Simulation summary

TaIr7 [Fm-3m], neutral C interstitial, 32-atom cell by GGA-PBEsol => DOS within ~0.4 eV of E_F 0.696 states/eV per atom
Al₂Zr₆P [P31m], Al_P[0] center, 54-atom supercell by GGA-PBEsol => DOS within ~0.4 eV of E_F 1.064 states/eV per atom
Pt₃Zr₅ [P-4m2] by SCAN => DOS within ~0.4 eV of E_F 0.680 states/eV per atom
GaY₈Sb₃Te₄ [R-3m], Sn_Sb center, sublattice concentration 1/6 by optB88-vdW => DOS within ~0.4 eV of E_F 0.309 states/eV per atom
Pt₂Ge [P31m], W_Pt center (11-fold site), sublattice concentration 1/18 by optB88-vdW => DOS within ~0.4 eV of E_F 0.344 states/eV per atom
In₃Au₈ [C2/m], Ag_In center (next to 11 Au and 1 In), sublattice concentration 1/9 by HSE12 => DOS within ~0.4 eV of E_F 0.222 states/eV per atom
In₅Cu [I4/mcm], Pt_Cu center, sublattice concentration 1/4 by GGA-PBEsol => DOS within ~0.4 eV of E_F 0.347 states/eV per atom
Hf2TiVN4 [R-3m], O substituting for N (next to 3 Hf and 3 V), 6.25% O by GGA-PBEsol => DOS within ~0.4 eV of E_F 0.401 states/eV per atom, total magnetic moment per cell 0.088 μ_B, degree of spin polarisation around E_F -3.55 %
Ga₂Ti₆N [P4/mmm], Si_Ga center, sublattice concentration 1/8 by DFT-LDA => DOS within ~0.4 eV of E_F 1.056 states/eV per atom
SnNiRhLaSb [P4/nmm] by v2-sregTM => DOS within ~0.4 eV of E_F 0.585 states/eV per atom
Ir₄VLa₂Si₃ [P-4m2] by r2SCAN+D3(BJ) => DOS within ~0.4 eV of E_F 0.571 states/eV per atom, degree of spin polarisation around E_F -6.96 %, highest spin moment of any atom 0.931 μ_B
NiRh₃La₂As₄ [P-4m2], Ge_As center (site 3 of 3), dopant: Ge, 25% by DFT-LDA => DOS within ~0.4 eV of E_F 0.625 states/eV per atom
BiMg₂N [R-3m], Mg_Bi[0] center, 28-atom supercell by GGA-PBEsol => DOS within ~0.4 eV of E_F 0.157 states/eV per atom
Ta₂ZrK₃O₉ [P-3m1] by mBEEF => DOS within ~0.4 eV of E_F 0.416 states/eV per atom
theta-Al2Cu [I4/mcm], Nb substituting for Cu, 25% Nb by vdW-DF2 => DOS within ~0.4 eV of E_F 0.412 states/eV per atom
NbTa₃P₄ [Pmm2], V_P[0] center (site 3 of 4), 32-atom supercell by r²SCAN => DOS within ~0.4 eV of E_F 0.273 states/eV per atom